ordered Sr0.75Ca0.25Mg (P4/mmm) by r2SCAN → reflection dip wavelength λ_dip 680 nm, reflectance at the dip 53 %
Ca2ZnGa (P4/mmm) by r2SCAN → reflection dip wavelength λ_dip 530 nm, reflectance at the dip 52 %
ScRhCuIn (F-43m) by r2SCAN → reflection dip wavelength λ_dip 520 nm, reflectance at the dip 37 %
Ti4N (Pm-3m) by r2SCAN → reflection dip wavelength λ_dip 520 nm, reflectance at the dip 45 %